Computed values

At the PBEsol level, Br3Cl3LiRbSn (P1) shows an E_mix (ref. RbLiSnCl6 and RbLiSnBr6, both P312) of 0.058 meV atom⁻¹.